{"formula": "tetragonal BaCaRu2O6", "sg": "P4/mmm", "xc": "PBE", "remark": "doubtful", "DOS near EF (about ±0.2 eV) [states/eV per atom]": 0.462, "largest local spin magnetic moment μ_spin [Bohr magnetons]": 1.280}
{"formula": "cubic CuSrH3", "sg": "Pm-3m", "xc": "WC", "DOS near EF (about ±0.2 eV) [states/eV per atom]": 0.052}
{"formula": "PtReSe4", "sg": "P3m1", "case": "at 0.5 GPa", "xc": "PBE", "DOS near EF (about ±0.2 eV) [states/eV per atom]": 0.539, "spin polarisation near the Fermi level [%]": 79.38, "largest local spin magnetic moment μ_spin [Bohr magnetons]": 0.805}
{"formula": "orthorhombic IrPt", "sg": "Cmmm", "xc": "WC", "DOS near EF (about ±0.2 eV) [states/eV per atom]": 1.215, "average Fermi velocity [10⁵ m/s]": 5.461}
{"formula": "hexagonal TaNbC2", "sg": "P-6m2", "case": "optimized at 5 GPa from an initial P3m1 cell", "xc": "LDA", "DOS near EF (about ±0.2 eV) [states/eV per atom]": 0.434, "average Fermi velocity [10⁵ m/s]": 6.060, "enthalpy relative to the P-6m2 phase [meV atom⁻¹]": 2.43}
{"formula": "cubic Mg2AgCd", "sg": "Fm-3m", "case": "+2% [111] uniaxial strain, lateral dimensions fixed", "xc": "LDA", "DOS near EF (about ±0.2 eV) [states/eV per atom]": 0.266, "average Fermi velocity [10⁵ m/s]": 12.92, "E_strained − E_unstrained [meV atom⁻¹]": 3.216, "uniaxial tensile stress (negative in compression) [GPa]": 2.832}
{"formula": "orthorhombic MoAl", "sg": "Cmmm", "case": "+4.5% [100] uniaxial strain, lateral dimensions fixed", "xc": "rSCAN", "DOS near EF (about ±0.2 eV) [states/eV per atom]": 0.600}
{"formula": "tetragonal NbO2", "sg": "P4_2/mnm", "case": "in the VO2 lattice", "xc": "PBE", "DOS near EF (about ±0.2 eV) [states/eV per atom]": 0.485}
{"formula": "trigonal TaZrCN", "sg": "P3m1", "case": "+2.4% [1-100] uniaxial strain, lateral dimensions fixed", "xc": "LDA+SOC", "DOS near EF (about ±0.2 eV) [states/eV per atom]": 0.711, "average Fermi velocity [10⁵ m/s]": 2.940}
{"formula": "trigonal SnBiBr", "sg": "P3m1", "xc": "r²SCAN+rVV10", "DOS near EF (about ±0.2 eV) [states/eV per atom]": 0.421, "average Fermi velocity [10⁵ m/s]": 8.128}
{"formula": "tetragonal Ba2BiTaO6", "sg": "P4/mmm", "case": "in the Sr2BiTaO6 lattice", "xc": "vdW-DF2", "remark": "doubtful", "DOS near EF (about ±0.2 eV) [states/eV per atom]": 0.103}
{"formula": "orthorhombic BiSbSeTe2", "sg": "Imm2", "case": "+1.5% uniaxial strain parallel to [100]", "xc": "PBE+D3(BJ)", "DOS near EF (about ±0.2 eV) [states/eV per atom]": 0.612}
{"formula": "trigonal InGa2PBi2", "sg": "P3m1", "xc": "SCAN", "DOS near EF (about ±0.2 eV) [states/eV per atom]": 0.155}
{"formula": "V2AlC MAX phase", "sg": "P63/mmc", "case": "+2.4% uniaxial strain along [11-20]", "xc": "r2SCAN", "DOS near EF (about ±0.2 eV) [states/eV per atom]": 0.556, "E_strained − E_unstrained [meV atom⁻¹]": 6.092, "uniaxial tensile stress (negative in compression) [GPa]": 6.792}
{"formula": "VSiCSn", "case": "sheet", "xc": "PW91", "remark": "not the ground state", "DOS near EF (about ±0.2 eV) [states/eV per atom]": 0.799, "spin polarisation near the Fermi level [%]": 12.74, "largest local spin magnetic moment μ_spin [Bohr magnetons]": 1.873}
{"formula": "hexagonal ZrSSe", "sg": "P-6m2", "case": "in the MoSSe lattice", "xc": "LDA", "DOS near EF (about ±0.2 eV) [states/eV per atom]": 0.579}